[PBEsol ΔSCF on r2SCAN geometries] α-quartz silicon dioxide in P3₂21, no. 154, pair made of Si-site As and a F interstitial defect (As_Si–Fᵢ), charge 0, atom: As with 4 O at 1.71 to 1.76 Å and 1 F at 1.77 Å, part of the defect (remark: such values missed their lab check): core-level As 3d binding-energy shift (relative to As on Si's site at charge +1) = -1.63 eV
[PBEsol ΔSCF on r2SCAN geometries] cubic boron monoarsenide in F4̄3m, no. 216, H interstitial defect (Hᵢ), charge -1, atom: As with 3 B at 2.06 Å, 4.0 Å from the defect (remark: such values missed their lab check): core-level As 3d binding-energy shift (relative to the perfect crystal) = -1.53 eV
[PBEsol ΔSCF on HSE06 geometries] Al₂O₃ film on the As-terminated In₀.₅Ga₀.₅As(001) substrate, As atom (bonded to 1 H at 1.51 Å, 1 Al at 2.44 Å, 1 Ga at 2.53 Å and 1 In at 2.65 Å; bonded to the added H; 1.4 Å into the In0.5Ga0.5As from the interface) at a regular As-As bond with added H (charge +1; 1.4 Å into the In0.5Ga0.5As from the interface) in a stack (remark: atoms' shifts narrowly missed their lab check; one small model of the interface; the alloy is an ordered stand-in): core-level As 3d binding-energy shift (relative to the mean line inside the In0.5Ga0.5As without the defect) = 0.46 eV, initial-state part of the As 3d shift (relative to the mean line inside the In0.5Ga0.5As without the defect) = 0.11 eV, final-state (screening) part of the As 3d shift (relative to the mean line inside the In0.5Ga0.5As without the defect) = 0.35 eV
[PBEsol ΔSCF on HSE06 geometries] HfO2 on GaAs(110), As atom (bonded to 3 Ga at 2.47 to 2.48 Å and 1 Hf at 3.28 Å; 0.7 Å into the GaAs from the interface) in a stack (remark: atoms' shifts narrowly missed their lab check; one small model of the interface): core-level As 3d binding-energy shift (relative to the mean line inside the GaAs) = -0.36 eV, initial-state part of the As 3d shift (relative to the mean line inside the GaAs) = -0.39 eV, final-state (screening) part of the As 3d shift (relative to the mean line inside the GaAs) = 0.03 eV
[PBEsol ΔSCF on r2SCAN geometries] gallium(III) arsenide, As-site S (S_As), charge +1, atom: As with 4 Ga at 2.44 to 2.47 Å, 4.0 Å from the defect (remark: such values missed their lab check; one k-point can split like atoms by about 0.3 eV): core-level As 3d binding-energy shift (relative to the perfect crystal) = 0.26 eV
[HSE06 ΔSCF on r2SCAN geometries] elemental silicon, pair made of an As substitutional and a C interstitial defect (As_Si–Cᵢ), charge -1, atom: As with 1 C at 1.88 Å and 3 Si at 2.33 to 2.74 Å, part of the defect (remark: such values missed their lab check; one k-point can split like atoms by about 0.3 eV): core-level As 3d binding-energy shift (relative to As on Si's site at charge +1) = -1.87 eV
[HSE06 ΔSCF on r2SCAN geometries] CuAu-I ordered In₀.₅Ga₀.₅As, Ga-site Si (Si_Ga), In and Ga in alternate (001) planes (the real alloy is mostly random), charge +1, atom: As with 1 Si at 2.40 Å, 1 Ga at 2.53 Å and 2 In at 2.66 Å, 2.4 Å from the defect (remark: such values missed their lab check; one k-point can split like atoms by about 0.3 eV): core-level As 3d binding-energy shift (relative to the perfect crystal) = 0.54 eV
[HSE06 ΔSCF] pseudomorphic AlAs on GaAs(001), As atom (bonded to 4 Ga at 2.46 Å; 9.2 Å into the GaAs from the interface) in a stack (remark: atoms' shifts narrowly missed their lab check; one small model of the interface): core-level As 3d binding-energy shift (relative to the mean line inside the GaAs) = 0.00 eV
[PBEsol ΔSCF on r2SCAN geometries] diamond-cubic Ge in Fd-3m, As on Ge's site next to interstitial F, at the measured lattice, charge 0, atom: As with 4 Ge at 2.48 to 2.67 Å, part of the defect (remark: such values missed their lab check; one k-point can split like atoms by about 0.3 eV; less sure, as charge may have moved towards the hole): core-level As 3d binding-energy shift (relative to As on Ge's site at charge +1) = -0.50 eV
[PBEsol ΔSCF on HSE06 geometries] fully strained Al₀.₂₅Ga₀.₇₅As on (001) GaAs, As atom (bonded to 1 Al at 2.45 Å and 3 Ga at 2.46 Å; 0.7 Å into the GaAs from the interface) in a stack (remark: atoms' shifts narrowly missed their lab check; one small model of the interface; the alloy is an ordered stand-in): core-level As 3d binding-energy shift (relative to the mean line inside the GaAs) = -0.05 eV, initial-state part of the As 3d shift (relative to the mean line inside the GaAs) = -0.10 eV, final-state (screening) part of the As 3d shift (relative to the mean line inside the GaAs) = 0.05 eV
[r2SCAN ΔSCF] argutite (germanium oxide), Ge-site As (As_Ge), charge -1, atom: As with 6 O at 2.02 to 2.03 Å, part of the defect (remark: such values missed their lab check): core-level As 3d binding-energy shift (relative to As on Ge's site at charge +1) = -2.97 eV, initial-state part of the As 3d shift (relative to As on Ge's site at charge +1) = -3.22 eV, final-state (screening) part of the As 3d shift (relative to As on Ge's site at charge +1) = 0.25 eV
[HSE06 ΔSCF] Al₂O₃ film on the In-terminated InAs(001) substrate, As atom (bonded to 4 In at 2.63 to 2.64 Å; 8.2 Å into the InAs from the interface) in a stack (remark: atoms' shifts narrowly missed their lab check; one small model of the interface): core-level As 3d binding-energy shift (relative to the mean line inside the InAs) = -0.01 eV
[r2SCAN ΔSCF] zinc(II) oxide, Zn-site As (As_Zn), charge +1, atom: As with 3 O at 1.84 Å, part of the defect (remark: such values missed their lab check): core-level As 3d binding-energy shift (relative to As on Zn's site at charge +3) = -2.10 eV, initial-state part of the As 3d shift (relative to As on Zn's site at charge +3) = -2.36 eV, final-state (screening) part of the As 3d shift (relative to As on Zn's site at charge +3) = 0.26 eV
[HSE06 ΔSCF on r2SCAN geometries] carbon in Fd3̄m, no. 227, pair made of an As substitutional and a N substitutional (As_C–N_C), charge 0, atom: As with 1 N at 1.70 Å and 4 C at 1.79 to 2.26 Å, part of the defect (remark: such values missed their lab check): core-level As 3d binding-energy shift (relative to As on C's site at charge +1) = -1.56 eV
[r2SCAN ΔSCF] monoclinic zirconium oxide in P2₁/c, no. 14, Zr-site As (As_Zr), charge -1, atom: As with 3 O at 1.82 to 1.86 Å, part of the defect (remark: such values missed their lab check): core-level As 3d binding-energy shift (relative to As on Zr's site at charge +1) = -1.68 eV, initial-state part of the As 3d shift (relative to As on Zr's site at charge +1) = -2.28 eV, final-state (screening) part of the As 3d shift (relative to As on Zr's site at charge +1) = 0.60 eV
[PBEsol ΔSCF on HSE06 geometries] fully strained In₀.₅Al₀.₅As on (001) In₀.₅Ga₀.₅As, As atom (bonded to 2 Al at 2.48 Å and 2 In at 2.62 Å; 2.2 Å into the In0.5Al0.5As from the interface) in a stack (remark: atoms' shifts narrowly missed their lab check; one small model of the interface; the alloy is an ordered stand-in; includes this model's interface dipole): core-level As 3d binding-energy shift (relative to the mean line inside the In0.5Ga0.5As) = -0.05 eV, initial-state part of the As 3d shift (relative to the mean line inside the In0.5Ga0.5As) = -0.17 eV, final-state (screening) part of the As 3d shift (relative to the mean line inside the In0.5Ga0.5As) = 0.12 eV
[r2SCAN ΔSCF] zinc-blende AlAs in F-43m, vacancy of As, charge +1, atom: As with 4 Al at 2.45 to 2.49 Å, 4.0 Å from the defect (remark: such values missed their lab check): core-level As 3d binding-energy shift (relative to the perfect crystal) = 0.32 eV, initial-state part of the As 3d shift (relative to the perfect crystal) = 0.39 eV, final-state (screening) part of the As 3d shift (relative to the perfect crystal) = -0.07 eV
[r2SCAN ΔSCF] 4H-carborundum in P6₃mc, no. 186, pair made of Si-site As and a H interstitial defect (As_Si–Hᵢ), 4H polytype, charge 0, on the Si site with 4 C at 1.88 to 1.89 Å, atom: As with 1 H at 1.89 Å and 4 C at 1.93 to 1.96 Å, part of the defect (remark: such values missed their lab check): core-level As 3d binding-energy shift (relative to As on Si's site at charge +1) = -0.69 eV, initial-state part of the As 3d shift (relative to As on Si's site at charge +1) = -0.60 eV, final-state (screening) part of the As 3d shift (relative to As on Si's site at charge +1) = -0.09 eV
[r2SCAN ΔSCF] monoclinic hafnium dioxide in P2₁/c, no. 14, Hf-site As (As_Hf), charge -1, atom: As with 3 O at 1.83 to 1.87 Å, part of the defect (remark: such values missed their lab check): core-level As 3d binding-energy shift (relative to As on Hf's site at charge +1) = -1.82 eV, initial-state part of the As 3d shift (relative to As on Hf's site at charge +1) = -2.44 eV, final-state (screening) part of the As 3d shift (relative to As on Hf's site at charge +1) = 0.62 eV